We ran r²SCAN+rVV10, with independent particles on Sc5Sb4S (space group I4/m) and found that its film k at 248 nm is 1.95 and its film refractive index at 248 nm is 1.87.
We ran HSE on Li7NbO6 (space group R3) and found that its computed smallest direct gap is 5.70 eV, its computed Eg (with SOC) is 5.47 eV, its theoretical density is 3.10 g cm⁻³ and its energy relative to competing phases is 37 meV per atom.
We ran r²SCAN+rVV10 on MgCdGe2P4 (space group I-4) and found that its lattice thermal conductivity along the a axis at 300 K from the Boltzmann transport equation with r2SCAN is 13.90 W/(m K), its κ_lat,b (300 K, BTE, r2SCAN) is 13.90 W/(m K), its lattice thermal conductivity along the c axis at 300 K (BTE, r2SCAN) is 12.83 W/(m K), its phonon mean-free-path at a normalised accumulated thermal conductivity of 0.5 at 300 K (Peierls–Boltzmann equation, r²SCAN) is 291.1 nm, its isotope-pure κph at T = 300 K, averaged over directions (BTE, r2SCAN) is 14.21 W/(m K) and its fractional four-phonon contribution to the inverse lifetime of heat-carrying phonons at 300 K from Boltzmann transport theory at the r2SCAN level is 8.9 %.
When Sr2Ti3O8 (space group C2/m) is calculated with Meep, on r²SCAN with the gap of HSE06, the ER of the wire-grid polarizer (WGP) at 193 nm is 29.4 dB and the wire grid polarizer transmission (193 nm) is 31 %.
We ran r²SCAN+rVV10 on BaAg3In3 (space group Pmmn) and found that its computed band gap is 0.00 eV.
When ZnBe2Te3 (space group Cc) is calculated with derived from AMSET without the carriers' screening of phonons (r²SCAN's bands fitted to HSE06's, with spin-orbit coupling), and from the phonons' Boltzmann equation (r²SCAN), the peak p-type ZT at 900 K with the lattice thermal conductivity scaled from 300 K is 0.287.
When a (131)-oriented Na3Sr2SbO6 surface (space group C2/m) is calculated with r²SCAN, the surface formation energy is 0.63 J/m^2.
We ran linear response in r²SCAN on NdRhGe3 (space group I4mm) and found that its electron-phonon mass enhancement parameter λ is 0.42.
We ran r²SCAN+U on Tb2V2O7 (space group Fd-3m) (remark: 4f moments left out) and found that its largest local moment is 0.85 Bohr magnetons, its μ_0M_s is 0.18 T and its E(lowest non-FM order) − E(FM) is 6 meV per magnetic atom.
When La3AlGe3 (space group Imm2) is calculated with r²SCAN (remark: the magnetic order is undecided), the magnetization M is 0.14 μB per atom.
We ran r²SCAN+rVV10 on Cu5As (space group Cmmm) and found that its heat of formation is 0.02 eV per atom.
We ran r²SCAN on the (411) surface of Tc8Rh (space group I4/mmm) and found that its surface formation energy is 2.67 J/m^2.
When Ca2AsI (space group R-3m) is calculated with HSE, the computed band gap is 2.19 eV.
When a (10-11)-oriented β-magnesium arsenide surface is calculated with r²SCAN, the surface formation energy is 0.56 J/m^2.
When K2MoO4 (dipotassium molybdate) (space group C2/m) is calculated with HSE, the heat of formation is -2.12 eV per atom. Experiment gives it a formation enthalpy of -1498.7 kJ/mol, or -2.219 eV/atom (298 K).
When GeSe2 (space group R-3m) is calculated with HSE, the computed band gap is 0.32 eV. Experimentally, GeSe2 (amorphous) has an optical gap of 2.24 eV (298 K, approximate).